DFT results

- substitutional Ru on W sites at the WSi2(110)/TiN(111) interface (tetragonal WSi2, Ti-terminated TiN), on the most strongly compressed W site, 0.71 nm²/solute, 4:9 matched surface cells, rotated 0.2°, TiN strained by 1.2%/0.4%: r²SCAN (remark: not checked against measurements; an idealized interface, with no sites tried inside the TiN) solute binding energy relative to a substitutional site in bulk WSi2, negative if bound -0.27 eV
- Ni on the W site at the (112)[1-10] symmetric tilt grain boundary in C11b WSi2, solute at the most compressed W site of the GB, 1 atom per 0.82 nm²: r²SCAN (remark: not checked against measurements) solute binding energy relative to a substitutional site in bulk WSi2, negative if bound -0.63 eV